First-principles data

## the aqueous cleavage of the Si-F bond of Si(OH)3-F by acid hydrolysis with H3O⁺, 3 further explicit waters, etchant at 1 mol/L, associative path
DLPNO-CCSD(T)/CBS//B3LYP-D4 plus ωB97M-V/SMD solvation results
remark: this method missed its lab check; probably too high, as the hydronium must stay beside the bond
G_rel of the reactant complex (RC) at 25 °C, with the infinitely separated reactants set to zero: 31.7 kJ/mol
G(TS1) − G(separated reactants) for Si–O formation at 25 °C: 67.2 kJ/mol
G(adduct intermediate) − G(separated reactants) at 25 °C: 66.3 kJ/mol
Gibbs free energy of TS2 (Si–F bond cleavage with 2 H transfers) relative to the separated reactants at 25 °C: 109.3 kJ/mol
G_rel of the product complex (25 °C, reference: infinitely separated reactants): 69.6 kJ/mol

## aqueous-phase scission of the gallium–oxygen bond in GaF2(H2O)-OGa(OH)2(H2O) (a molecular model for Ga2O3) by the OH⁻ ion, hydrolysis in 1 M etchant with 3 extra explicit solvent waters
r²SCAN-D4/SMD//B3LYP-D4 results
remark: this method missed its lab check; includes the metal's uptake of water; the metal may hold too few waters; forms with a further bridge, which can be much lower, were left out
G_rel of the reactant complex (RC) at 25 °C, with the infinitely separated reactants set to zero: -80.2 kJ/mol
Gibbs free energy of activation for Ga–O bond cleavage at 25 °C relative to the separated reactants: -51.4 kJ/mol
G_rel of the product complex (25 °C, reference: infinitely separated reactants): -61.7 kJ/mol

## aqueous-phase oxidation of Ge(SiH3)(OH)2-SiH3 (a cluster representing SiGe) at the Ge-Si bond by the HO2⁻ ion, 1 further explicit water, etchant at 1 mol/L, multistep oxidation
r²SCAN-D4/SMD//B3LYP-D4 results
remark: this method missed its lab check; with so few waters the separated reactants lie too high, so the etchant seems too reactive
G_rel of the reactant complex (RC) at 25 °C, with the infinitely separated reactants set to zero: -4.0 kJ/mol
G(TS1) − G(separated reactants) for Si–O formation at 25 °C: 7.8 kJ/mol
Gibbs free energy of the first intermediate (bond intact) relative to the separated reactants at 25 °C: -20.7 kJ/mol
G_IM2 − ΣG(isolated reactants) at 25 °C (bond-cleaved intermediate with the vacated site unoccupied): -26.4 kJ/mol
Gibbs energy of the third transition state relative to the separated reactants (Ge-O forms and O-O breaks, 25 °C): -10.5 kJ/mol
G_rel of the product complex (25 °C, reference: infinitely separated reactants): -465.2 kJ/mol

## the aqueous cleavage of the Si-O bond of Si(OH)2F-OSiH3 (a cluster model of SiO2) by water (helped by NH4⁺), 3 further explicit waters, etchant at 1 mol/L, associative path
LC-ωPBE-D3(BJ)/SMD//B3LYP-D4 results
remark: this method missed its lab check
G_rel of the reactant complex (RC) at 25 °C, with the infinitely separated reactants set to zero: 17.2 kJ/mol
G(TS1) − G(separated reactants) for Si–O formation at 25 °C: 51.8 kJ/mol
ΔG for forming the first intermediate, an adduct, from the separate reactants at 25 °C: 41.7 kJ/mol
second-intermediate free energy referenced to the free reactants (adduct, 25 °C): 54.4 kJ/mol
Gibbs free energy change for forming the third intermediate (adduct) from the isolated reactants at 25 °C: 52.3 kJ/mol
G_rel of the 4th TS (Si–O bond-breaking step, 25 °C, separated reactants as reference): 59.8 kJ/mol

## Si–O bond cleavage in Si(OH)3-OSi(OH)3 (SiO2 cluster model) by OH⁻ and N(CH3)4⁺ in aqueous solution, microsolvated by 3 additional H2O, c(preassociated etchant) = 1 mol/L, associative path
PBE0-D3(BJ)/SMD//B3LYP-D4 results
remark: this method missed its lab check
G_rel of the reactant complex (RC) at 25 °C, with the infinitely separated reactants set to zero: -41.2 kJ/mol
Gibbs energy change at 25 °C on going from the separated reactants to transition state 1 (Si-O formation accompanied by 2 H transfers): 16.9 kJ/mol
G(adduct intermediate) − G(separated reactants) at 25 °C: -8.2 kJ/mol
G_rel(TS2) at 25 °C (Si–O bond rupture, isolated reactants = 0): 15.4 kJ/mol
G_rel of the product complex (25 °C, reference: infinitely separated reactants): -26.8 kJ/mol

## acid hydrolysis of the Si–N bond in the silicon nitride cluster model Si(NH2)2F-NHSiH3 by H3O⁺ in aqueous solution, no further explicit waters, etchant at 1 mol/L, associative path
r²SCAN-D4/SMD//B3LYP-D4 results
remark: this method missed its lab check; with so few waters the separated reactants lie too high, so the etchant seems too reactive
G_rel of the reactant complex (RC) at 25 °C, with the infinitely separated reactants set to zero: -71.1 kJ/mol
ΔG_TS1 referenced to the separate reactants (Si–O bond making and H transfer, T = 25 °C): -17.9 kJ/mol
ΔG for forming the first intermediate, an adduct, from the separate reactants at 25 °C: -141.9 kJ/mol
Gibbs free energy of the second transition state (H transfer) relative to the separated reactants at 25 °C: -21.2 kJ/mol
second-intermediate free energy referenced to the free reactants (adduct, 25 °C): -118.5 kJ/mol
Gibbs free energy change from the isolated reactants to transition state 3 (silicon–nitrogen bond scission) at 25 °C: -88.9 kJ/mol

## Si(CH3)2(OH)–OSi(OH)3 + F⁻(aq) (Si–O cleavage, low-k OSG cluster model), explicit solvation by 3 extra waters, 1 molar etchant, direct channel, not via an adduct
PBE0-D3(BJ)/SMD//B3LYP-D4 results
remark: this method missed its lab check
G_rel of the reactant complex (RC) at 25 °C, with the infinitely separated reactants set to zero: -2.8 kJ/mol
free-energy barrier from the separated reactants for Si–F bond formation and Si–O bond cleavage at 25 °C: 110.4 kJ/mol
G_rel of the product complex (25 °C, reference: infinitely separated reactants): 25.1 kJ/mol

## the aqueous cleavage of the Si-H bond of Si(GeH3)(SiH3)(OH)-H (a cluster model of SiGe) by F⁻, 3 further explicit waters, etchant at 1 mol/L, associative path
LC-ωPBE-D3(BJ)/SMD//B3LYP-D4 results
remark: this method missed its lab check
G_rel of the reactant complex (RC) at 25 °C, with the infinitely separated reactants set to zero: 25.0 kJ/mol
G(TS1) − G(separated reactants) for Si–F formation at 25 °C: 52.2 kJ/mol
ΔG for forming the first intermediate, an adduct, from the separate reactants at 25 °C: 37.0 kJ/mol
G_rel of intermediate 2 after bond scission and attachment of a new group to the center (25 °C, reference: separated reactants): 95.0 kJ/mol
relative free energy of TS3 (2 H transfers, 25 °C, isolated reactants = 0): 92.2 kJ/mol
G_rel of the product complex (25 °C, reference: infinitely separated reactants): -30.3 kJ/mol

## reaction in which H2O2 in water oxidizes the germanium–tin bond of the GeSn model cluster GeH2(OH)-SnH3, 3 additional explicit water molecules, 1 M etchant, single-step oxidation
LC-ωPBE-D3(BJ)/SMD//B3LYP-D4 results
remark: this method missed its lab check
G_rel of the reactant complex (RC) at 25 °C, with the infinitely separated reactants set to zero: 24.0 kJ/mol
Gibbs energy of the transition state relative to the separated reactants (Ge-O forms, Sn-O forms, Ge-Sn breaks, O-O breaks and 2 H transfers, 25 °C): 181.2 kJ/mol
G_rel of the product complex (25 °C, reference: infinitely separated reactants): -346.5 kJ/mol

## the aqueous oxidation of the Si-C bond of Si(OH)3-CH2SiH3 (a cluster model of SiC or SiCO) by peracetic acid, 3 further explicit waters, etchant at 1 mol/L, multistep oxidation
PBE0-D3(BJ)/SMD//B3LYP-D4 results
remark: this method missed its lab check
G_rel of the reactant complex (RC) at 25 °C, with the infinitely separated reactants set to zero: 12.0 kJ/mol
ΔG_TS1 referenced to the separate reactants (Si–O bond making and H transfer, T = 25 °C): 96.3 kJ/mol
G(adduct intermediate) − G(separated reactants) at 25 °C: 57.0 kJ/mol
Gibbs energy of the second transition state relative to the separated reactants (C-O forms, Si-C breaks, O-O breaks and 3 H transfers, 25 °C): 134.0 kJ/mol
G_rel of the product complex (25 °C, reference: infinitely separated reactants): -298.2 kJ/mol

## acid hydrolysis of the Si–O bond in Si(OH)3-OZr(OH)3 (zirconium silicate cluster model) with H3O⁺ in aqueous solution, 3 additional explicit water molecules, 1 M etchant, associative mechanism
LC-ωPBE-D3(BJ)/SMD//B3LYP-D4 results
remark: this method missed its lab check; includes the metal's uptake of water; the metal may hold too few waters; forms with a further bridge, which can be much lower, were left out
G_rel of the reactant complex (RC) at 25 °C, with the infinitely separated reactants set to zero: -47.8 kJ/mol
G(TS1) − G(separated reactants) for Si–O formation at 25 °C: 27.0 kJ/mol
ΔG for forming the first intermediate, an adduct, from the separate reactants at 25 °C: 15.6 kJ/mol
second-intermediate free energy referenced to the free reactants (adduct, 25 °C): 1.4 kJ/mol
Gibbs free energy change from the isolated reactants to transition state 3 (silicon–oxygen bond scission) at 25 °C: 19.7 kJ/mol
G_rel of the product complex (25 °C, reference: infinitely separated reactants): -29.9 kJ/mol

## acid hydrolysis of the Si–N bond in the silicon nitride cluster model SiF3-NHSiH3 by H3O⁺ in aqueous solution, 3 additional explicit water molecules, 1 M etchant, associative mechanism
r²SCAN-D4/SMD//B3LYP-D4 results
remark: this method missed its lab check; probably too high, as the hydronium must stay beside the bond
G_rel of the reactant complex (RC) at 25 °C, with the infinitely separated reactants set to zero: 33.4 kJ/mol
G(TS1) − G(separated reactants) for Si–O formation at 25 °C: 49.0 kJ/mol
ΔG for forming the first intermediate, an adduct, from the separate reactants at 25 °C: 41.8 kJ/mol
ΔG‡ of TS2 (2 H transfers) measured from the separated reactants at 25 °C: 40.9 kJ/mol
G_rel of the product complex (25 °C, reference: infinitely separated reactants): -29.4 kJ/mol

## the aqueous cleavage of the Si-O bond of SiF2-O in the ring SiF2O(SiH2O) (a cluster model of strained SiO2) by acid hydrolysis with H3O⁺, 3 further explicit waters, etchant at 1 mol/L, associative path
ωB97M-V/SMD//B3LYP-D4 results
remark: this method missed its lab check; probably too high, as the hydronium must stay beside the bond
G_rel of the reactant complex (RC) at 25 °C, with the infinitely separated reactants set to zero: 33.6 kJ/mol
G(adduct intermediate) − G(separated reactants) at 25 °C: 0.7 kJ/mol
G_rel of the product complex (25 °C, reference: infinitely separated reactants): -75.8 kJ/mol

## wet-etch step in which HBr in water breaks the Ga-N bond of the GaN cluster model GaCl2(H2O)-NH2, pathway with the new ligand coordinating to the metal first, 3 additional explicit waters, preformed etchant complex at 1 mol/L
ωB97M-V/SMD//B3LYP-D4 results
remark: this method missed its lab check; includes the metal's uptake of water; the metal may hold too few waters
G_rel of the reactant complex (RC) at 25 °C, with the infinitely separated reactants set to zero: -5.7 kJ/mol
G(TS1) − G(separated reactants) for Ga–Br formation at 25 °C: 19.6 kJ/mol
intermediate free energy referenced to the free reactants (bond not yet broken, entering group other than water bonded to the metal, 25 °C): -8.1 kJ/mol
Gibbs free energy of TS2 (Ga–N bond cleavage with H transfer) relative to the separated reactants at 25 °C: 42.8 kJ/mol
G_rel of the product complex (25 °C, reference: infinitely separated reactants): -24.3 kJ/mol

## Ga–O bond cleavage in Ga(OH)F(H2O)-OGa(OH)2(H2O) (a cluster model of Ga2O3) by F⁻ in aqueous solution, microsolvated by 3 extra waters, 1 mol/L etchant, metal binds the entering ligand first
LC-ωPBE-D3(BJ)/SMD//B3LYP-D4 results
remark: this method missed its lab check; includes the metal's uptake of water; the metal may hold too few waters; forms with a further bridge, which can be much lower, were left out
G_rel of the reactant complex (RC) at 25 °C, with the infinitely separated reactants set to zero: 1.1 kJ/mol
ΔG_TS1 referenced to the separate reactants (Ga–F bond making and H transfer, T = 25 °C): 9.3 kJ/mol
intermediate free energy referenced to the free reactants (bond not yet broken, entering group other than water bonded to the metal, 25 °C): -9.1 kJ/mol
G_rel(TS2) at 25 °C (Ga–O bond rupture, isolated reactants = 0): 15.7 kJ/mol
G_rel of the product complex (25 °C, reference: infinitely separated reactants): 0.0 kJ/mol

## Si–Si bond cleavage in the silicon cluster model SiH2(SiH3)-SiH3 by HF and acetic acid in aqueous solution, microsolvated by 3 additional H2O, c(preassociated etchant) = 1 mol/L, associative path
ωB97M-V/C-PCM//B3LYP-D4 results
remark: this method missed its lab check
G_rel of the reactant complex (RC) at 25 °C, with the infinitely separated reactants set to zero: 51.5 kJ/mol
G(adduct intermediate) − G(separated reactants) at 25 °C: 100.3 kJ/mol
G_rel(TS2) for Si-Si scission and H transfer (T = 25 °C, isolated reactants = 0): 113.1 kJ/mol
G_rel of the product complex (25 °C, reference: infinitely separated reactants): -50.3 kJ/mol

## aqueous cleavage of the Si-O bond of SiF2-O in the ring SiF2O(SiH2O)4 (a cluster model of SiO2) by HF with H3O⁺, microsolvated by 3 additional H2O, c(preassociated etchant) = 1 mol/L, associative path
ωB97M-V/C-PCM//B3LYP-D4 results
remark: this method missed its lab check
G_rel of the reactant complex (RC) at 25 °C, with the infinitely separated reactants set to zero: 38.7 kJ/mol
ΔG_TS1 referenced to the separate reactants (Si–F bond making and H transfer, T = 25 °C): 66.6 kJ/mol
ΔG for forming the first intermediate, an adduct, from the separate reactants at 25 °C: 59.8 kJ/mol
second-intermediate free energy referenced to the free reactants (adduct, 25 °C): 58.5 kJ/mol
G_rel of the product complex (25 °C, reference: infinitely separated reactants): 33.1 kJ/mol

## oxidation of the Si-Si bond in the silicon cluster model SiH(SiH3)2-SiH3 by aqueous H2O2/HCl, microsolvated by 3 additional waters, 1 M etchant with its components preassociated, oxidation in a single step
ωB97M-V/SMD//B3LYP-D4 results
remark: this method missed its lab check
G_rel of the reactant complex (RC) at 25 °C, with the infinitely separated reactants set to zero: 32.5 kJ/mol
Gibbs energy of the transition state relative to the separated reactants (2 Si-O bonds form, Si-Si breaks, O-O breaks and H transfer, 25 °C): 142.9 kJ/mol
G_rel of the product complex (25 °C, reference: infinitely separated reactants): -458.6 kJ/mol

## Ga–P bond scission in aqueous Ga(OH)2(H2O)-PH2, a molecular model of GaP, by H2O with the aid of NH3, hydrolysis in 1 M etchant with 3 extra explicit solvent waters
r²SCAN-D4/SMD//B3LYP-D4 results
remark: this method missed its lab check; includes the metal's uptake of water; the metal may hold too few waters
G_rel of the reactant complex (RC) at 25 °C, with the infinitely separated reactants set to zero: -35.9 kJ/mol
Gibbs free energy of the first transition state (H transfer) relative to the separated reactants at 25 °C: 35.5 kJ/mol
G_INT − ΣG(isolated reactants) at 25 °C for the intact-bond intermediate with nothing new on the metal apart from water: -3.8 kJ/mol
G_rel of the product complex (25 °C, reference: infinitely separated reactants): -32.9 kJ/mol

## aqueous oxidation of the Si-Si bond of Si(SiH3)(OH)2-SiH3 (a cluster model of silicon) by H2O2 with H3O⁺, 1 mol dm⁻³ preassociated etchant, 3 further water molecules treated explicitly, oxidation in more than one elementary step
PBE0-D3(BJ)/SMD//B3LYP-D4 results
remark: this method missed its lab check
G_rel of the reactant complex (RC) at 25 °C, with the infinitely separated reactants set to zero: -0.5 kJ/mol
G(adduct intermediate) − G(separated reactants) at 25 °C: 53.6 kJ/mol
G_rel of TS2 (Si–O formation, Si–Si and O–O scission, 3 × H transfer, 25 °C, zero at isolated reactants): 78.4 kJ/mol
G_rel of the product complex (25 °C, reference: infinitely separated reactants): -521.7 kJ/mol

## aqueous cleavage of the Sn-O bond of Sn(CH3)(OH)2-OSn(OH)2CH3 (a cluster model of a tin-oxo resist) by oxalic acid, microsolvated by 3 extra waters, 1 mol/L etchant, metal binds the entering ligand first
PBE0-D3(BJ)/SMD//B3LYP-D4 results
remark: this method missed its lab check; includes the metal's uptake of water; the metal may hold too few waters; forms with a further bridge, which can be much lower, were left out
G_rel of the reactant complex (RC) at 25 °C, with the infinitely separated reactants set to zero: -22.8 kJ/mol
ΔG(INT1) at 25 °C relative to separated reactants (scissile bond intact, incoming non-water ligand coordinated to the metal): -24.2 kJ/mol
ΔG‡(TS2) with respect to the separated reactants for Sn–O bond formation at 25 °C: -12.8 kJ/mol
relative Gibbs energy ΔG of INT2 (bond uncleaved, incoming non-water group bound to the metal, 25 °C, separated reactants as zero): -63.6 kJ/mol
relative free energy of TS3 (2 H transfers, 25 °C, isolated reactants = 0): -46.3 kJ/mol
free energy of intermediate 3 with respect to the isolated reactants at 25 °C (bond not yet cleaved, metal bearing a new group other than water): -64.4 kJ/mol

## wet-etch step in which aqueous F⁻ together with NH4⁺ breaks the Si-Ge bond of Si(GeH3)(OH)2-GeH3 (cluster model for SiGe), microsolvated by 3 additional H2O, c(preassociated etchant) = 1 mol/L, associative path
r²SCAN-D4/SMD//B3LYP-D4 results
remark: this method missed its lab check
G_rel of the reactant complex (RC) at 25 °C, with the infinitely separated reactants set to zero: 1.1 kJ/mol
G(TS1) − G(separated reactants) for Si–F formation at 25 °C: 32.9 kJ/mol
ΔG for forming the first intermediate, an adduct, from the separate reactants at 25 °C: 17.8 kJ/mol
G_rel(TS2) at 25 °C (Si–Ge bond rupture, isolated reactants = 0): 30.2 kJ/mol
G_rel of intermediate 2 after bond scission and attachment of a new group to the center (25 °C, reference: separated reactants): 8.2 kJ/mol
Gibbs free energy of TS3 (H transfer) relative to the separated reactants at 25 °C: 3.9 kJ/mol

## aqueous Zr(OH)2F-OZr(OH)3 + HF + H3O⁺ reaction (Zr–O cleavage, ZrO2 cluster model), pathway with the new ligand coordinating to the metal first, 3 additional explicit waters, preformed etchant complex at 1 mol/L
PBE0-D3(BJ)/SMD//B3LYP-D4 results
remark: this method missed its lab check; includes the metal's uptake of water; the metal may hold too few waters; forms with a further bridge, which can be much lower, were left out
G_rel of the reactant complex (RC) at 25 °C, with the infinitely separated reactants set to zero: -86.2 kJ/mol
G(TS1) − G(separated reactants) for Zr–F formation at 25 °C: -69.4 kJ/mol
ΔG(INT1) at 25 °C relative to separated reactants (scissile bond intact, incoming non-water ligand coordinated to the metal): -135.0 kJ/mol
ΔG‡ of TS2 (2 H transfers) measured from the separated reactants at 25 °C: -95.4 kJ/mol
relative Gibbs energy ΔG of INT2 (bond uncleaved, incoming non-water group bound to the metal, 25 °C, separated reactants as zero): -145.8 kJ/mol
free energy of intermediate 3 with respect to the isolated reactants at 25 °C (bond not yet cleaved, metal bearing a new group other than water): -94.3 kJ/mol

## oxidative attack of CH3C(O)OOH on the Ge–H bond of the SiGe model cluster Ge(SiH3)2(OH)-H in aqueous solution, 3 additional explicit water molecules, 1 M etchant, single-step oxidation
ωB97M-V/SMD//B3LYP-D4 results
remark: this method missed its lab check
G_rel of the reactant complex (RC) at 25 °C, with the infinitely separated reactants set to zero: 20.5 kJ/mol
G_rel of the product complex (25 °C, reference: infinitely separated reactants): -364.6 kJ/mol

## the aqueous cleavage of the Si-Si bond of SiH(OH)-SiH2 in the ring SiH(OH)(SiH2)3 (a cluster model of amorphous silicon) by OH⁻, 3 further explicit waters, etchant at 1 mol/L, associative path
ωB97M-V/C-PCM//B3LYP-D4 results
remark: this method missed its lab check
G_rel of the reactant complex (RC) at 25 °C, with the infinitely separated reactants set to zero: -21.0 kJ/mol
G(TS1) − G(separated reactants) for Si–O formation at 25 °C: 24.9 kJ/mol
ΔG for forming the first intermediate, an adduct, from the separate reactants at 25 °C: -15.3 kJ/mol
ΔG‡ of TS2 (Si–Si scission, 25 °C) measured from the separated reactants: -12.2 kJ/mol
G_rel of intermediate 2 after bond scission and attachment of a new group to the center (25 °C, reference: separated reactants): -72.1 kJ/mol
relative free energy of TS3 (2 H transfers, 25 °C, isolated reactants = 0): -53.6 kJ/mol

## aqueous cleavage of the Si-C bond of Si(OH)3-CH2Cl (a cluster model of a low-k film, as made or after a plasma) by HF, 3 additional explicit water molecules, 1 M etchant, associative mechanism
ωB97M-V/SMD//B3LYP-D4 results
remark: this method missed its lab check
G_rel of the reactant complex (RC) at 25 °C, with the infinitely separated reactants set to zero: 17.3 kJ/mol
Gibbs energy change at 25 °C on going from the separated reactants to transition state 1 (Si-F formation accompanied by 2 H transfers): 57.2 kJ/mol
G(adduct intermediate) − G(separated reactants) at 25 °C: 41.7 kJ/mol
G(TS2) − ΣG(isolated reactants) for Si–C breaking with 2 H transfers at 25 °C: 146.8 kJ/mol
G_rel of the product complex (25 °C, reference: infinitely separated reactants): -103.7 kJ/mol

## aqueous cleavage of the P-O bond of [PH(O)2-OPH(O)2]²⁻ by water, associative mechanism, in pure water, 3 extra water molecules treated explicitly
ωB97M-V/SMD//B3LYP-D4 results
remark: this method missed its lab check; continuum solvation is poor at so high a charge
G_rel of the reactant complex (RC) at 25 °C, with the infinitely separated reactants set to zero: -3.1 kJ/mol
Gibbs energy change at 25 °C on going from the separated reactants to transition state 1 (P-O formation accompanied by 2 H transfers): 124.7 kJ/mol
G(adduct intermediate) − G(separated reactants) at 25 °C: 96.2 kJ/mol
G_rel of the product complex (25 °C, reference: infinitely separated reactants): -22.8 kJ/mol

## the aqueous oxidation of the Si-H bond of Si(SiH3)3-H (a cluster model of silicon) by peracetic acid with HF, 3 further explicit waters, etchant at 1 mol/L, its parts already together, one-step oxidation
ωB97M-V/C-PCM//B3LYP-D4 results
remark: this method missed its lab check
G_rel of the reactant complex (RC) at 25 °C, with the infinitely separated reactants set to zero: 28.1 kJ/mol
G_rel of the product complex (25 °C, reference: infinitely separated reactants): -365.5 kJ/mol

## HF-induced Si-Br cleavage in SiH2(SiH3)-Br (halogen-etched Si cluster model, aqueous), 3 additional explicit water molecules, 1 M etchant, associative mechanism
ωB97M-V/SMD//B3LYP-D4 results
remark: this method missed its lab check
G_rel of the reactant complex (RC) at 25 °C, with the infinitely separated reactants set to zero: 29.3 kJ/mol
G(adduct intermediate) − G(separated reactants) at 25 °C: -1.7 kJ/mol
G_rel of the product complex (25 °C, reference: infinitely separated reactants): -19.7 kJ/mol

## the aqueous cleavage of the Si-N bond of Si(NH2)3-NH2 (a cluster model of silicon nitride) by HF with HCl, 3 further explicit waters, etchant at 1 mol/L, its parts already together, associative path
DLPNO-CCSD(T)/CBS//B3LYP-D4 plus ωB97M-V/SMD solvation results
remark: this method missed its lab check
G_rel of the reactant complex (RC) at 25 °C, with the infinitely separated reactants set to zero: -43.2 kJ/mol
G(TS1) − G(separated reactants) for Si–F formation at 25 °C: -27.8 kJ/mol
ΔG for forming the first intermediate, an adduct, from the separate reactants at 25 °C: -135.4 kJ/mol
second-intermediate free energy referenced to the free reactants (adduct, 25 °C): -136.4 kJ/mol
G_rel(TS2) at 25 °C (Si–N bond rupture, isolated reactants = 0): -93.2 kJ/mol
G_rel of the product complex (25 °C, reference: infinitely separated reactants): -168.2 kJ/mol

## Si-H cleavage by HF2⁻(aq) in SiH(SiH3)2-H (cluster model for Si), 6 additional explicit water molecules, 1 M etchant, associative mechanism
ωB97M-V/SMD//B3LYP-D4 results
remark: this method missed its lab check
G_rel of the reactant complex (RC) at 25 °C, with the infinitely separated reactants set to zero: 32.3 kJ/mol
G(TS1) − G(separated reactants) for Si–F formation at 25 °C: 83.7 kJ/mol
G(adduct intermediate) − G(separated reactants) at 25 °C: 71.7 kJ/mol
G(TS2) − G(separated reactants) for the Si–H bond-breaking and H-transfer step at 25 °C: 84.9 kJ/mol
G_rel of the product complex (25 °C, reference: infinitely separated reactants): -36.8 kJ/mol

## the aqueous cleavage of the Si-N bond of Si(NH2)3-N(SiH3)2 (a cluster model of silicon nitride) by HO2⁻ (keeping its O-O bond), 3 further explicit waters, etchant at 1 mol/L, associative path
r²SCAN-D4/SMD//B3LYP-D4 results
remark: this method missed its lab check
G_rel of the reactant complex (RC) at 25 °C, with the infinitely separated reactants set to zero: 12.1 kJ/mol
G(TS1) − G(separated reactants) for Si–O formation at 25 °C: 36.5 kJ/mol
G(adduct intermediate) − G(separated reactants) at 25 °C: 26.2 kJ/mol
Gibbs free energy of TS2 (Si–N bond cleavage with H transfer) relative to the separated reactants at 25 °C: 59.1 kJ/mol
G_rel of the product complex (25 °C, reference: infinitely separated reactants): -30.1 kJ/mol